## Ba2MgAl3Ge4 (C222)
DFT (r2SCAN) results
electronic density of states near the Fermi level (within about 0.4 eV): 0.261 states/eV per atom

## Ti4AuC2Sb (P-6m2), neutral Au vacancy, 32-atom cell
TM results
electronic density of states near the Fermi level (within about 0.4 eV): 0.671 states/eV per atom